{"formula": "amorphous indium-gallium oxide (1:5 In:Ga)", "case": "Ga atom (bonded to 4 O at 1.81 to 1.87 Å) (the higher in coupling of 2 such), defect-free, quenched sample 6", "xc": "HSE06 on r2SCAN geometries", "remark": "such values missed their lab check; a learned potential made the glass", "⁷¹Ga QCC (C_Q) [MHz]": -15.2}
{"formula": "amorphous In-Ga-Zn oxide (In:Ga:Zn = 1:3:6)", "case": "Ga atom (bonded to 4 O; 3.86 Å from the defect) at interstitial H (charge -1; as a hydroxyl; nearest metals Ga at 2.3 Å, Zn at 2.3 Å, Zn at 2.6 Å, Zn at 2.7 Å and Zn at 2.8 Å)", "xc": "r2SCAN", "remark": "such values missed their lab check; a learned potential made the glass; metals trap two of the electrons, and in HSE06 such forms are almost never as stable as charge +1", "⁷¹Ga QCC (C_Q) [MHz]": 22.4, "electric-field-gradient (EFG) asymmetry η": 0.34}
{"formula": "non-crystalline In–Ga–Zn oxide with [In]:[Ga]:[Zn] = 1:4:1", "case": "Ga atom (bonded to 4 O; 2.92 Å from the defect) at an O vacancy (charge +2; the missing O was bonded to 1 In, 1 Ga and 1 Zn; nearest metals Ga at 2.4 Å, Zn at 2.6 Å, In at 2.6 Å, Ga at 2.8 Å and Ga at 2.9 Å)", "xc": "HSE06 on r2SCAN geometries", "remark": "such values missed their lab check; a learned potential made the glass", "⁷¹Ga QCC (C_Q) [MHz]": -26.0}
{"formula": "amorphous gallium-zinc oxide (1:5 Ga:Zn)", "case": "Ga atom (bonded to 4 O; 2.79 Å from the defect) at an O vacancy holding two H (charge 0; as two H on metals; the missing O was bonded to 2 Ga and 1 Zn; nearest metals Ga at 1.8 Å, Zn at 2.0 Å, Ga at 2.8 Å, Zn at 3.2 Å and Zn at 3.3 Å)", "xc": "LAK on r2SCAN geometries", "remark": "such values missed their lab check; a learned potential made the glass; includes a lasting rearrangement of the glass", "⁷¹Ga QCC (C_Q) [MHz]": 21.6}